Nb3Ga2 in P4/mbm, Si substituting for Ga, 25% Si by DFT-r2SCAN => mean density of states in a window of roughly ±0.4 eV centred on EF 0.360 states/eV per atom
cubic YB₁₂ in Fm3̄m by DFT-r2SCAN (remark: doubtful) => mean density of states in a window of roughly ±0.4 eV centred on EF 0.072 states/eV per atom